## BiSb3SeTe5, sheet, +2% uniaxial strain in its plane, at right angles to a shortest lattice vector
r²SCAN results
remark: doubtful
electron affinity χ: 4.37 eV

## SnMgSSe, 2D form, strained +2.25% along both in-plane axes
r²SCAN results
remark: doubtful
electron affinity χ: 4.31 eV

## CdSnSeTe, 2D form, strained +2% along both in-plane axes
r²SCAN results
remark: doubtful
electron affinity χ: 4.60 eV

## SnPbSe2, sheet
r²SCAN results
remark: doubtful
electron affinity χ: 4.03 eV

## ScGeBiTe4, 2D form
mTASK results
remark: doubtful
electron affinity χ: 4.71 eV

## TiSn3Se8, 2D form, uniaxial strain ε_yy = -0.75%, y in-plane and ⊥ shortest lattice vector
r²SCAN results
electron affinity χ: 5.86 eV

## ordered In0.75Ga0.25Te, 2D form, +1.5% uniaxial strain along the shortest lattice vector
r²SCAN results
remark: doubtful
electron affinity χ: 4.09 eV

## ScSb3Se4Te2, sheet, +1% uniaxial strain in its plane, at right angles to a shortest lattice vector
LDA results
remark: doubtful
electron affinity χ: 5.00 eV

## ordered PbS0.5Se0.5, 2D form, strained +1.6% along both in-plane axes
PBEsol results
remark: doubtful
electron affinity χ: 3.19 eV

## As5P, 2D form
HSE06 results
remark: doubtful
electron affinity χ: 3.56 eV

## YTeCl, 2D form, in the BiTeCl lattice
r²SCAN results
remark: doubtful
electron affinity χ: 4.15 eV

## chromium(III) oxide chloride, 2D form, uniaxial strain ε_yy = +1%, y in-plane and ⊥ shortest lattice vector
r²SCAN results
electron affinity χ: 5.02 eV

## HfSn2Se6, 2D form, in the HfSn2S6 lattice
PBEsol results
electron affinity χ: 5.30 eV

## InSiTe3, sheet
r²SCAN results
electron affinity χ: 4.39 eV

## InSe, sheet, +1.6% uniaxial strain along a shortest lattice vector
PBE0@PBE results
electron affinity χ: 3.96 eV

## InB3N2P2, 2D form
LDA results
remark: doubtful
electron affinity χ: 4.24 eV

## bismuthyl chloride, 2D form
HSE06@PBE results
electron affinity χ: 4.41 eV

## ordered SnSe0.75Te0.25, 2D form, strained +0.75% along both in-plane axes
PBEsol results
electron affinity χ: 3.56 eV

## aluminium monoselenide, 2D form, strained +1% along both in-plane axes
r²SCAN results
electron affinity χ: 3.76 eV

## GeBiSbTe4, 2D form
r²SCAN results
remark: doubtful
electron affinity χ: 4.78 eV

## NbSe2Cl2, 2D form, uniaxial strain ε_yy = -2%, y in-plane and ⊥ shortest lattice vector
HSE06 results
electron affinity χ: 3.72 eV

## YI3, sheet
PBEsol results
electron affinity χ: 3.83 eV

## ordered W0.5Mo0.5S1.5Te0.5, 2D form
r²SCAN results
remark: doubtful
electron affinity χ: 4.61 eV

## SnSe, sheet
LDA results
electron affinity χ: 3.74 eV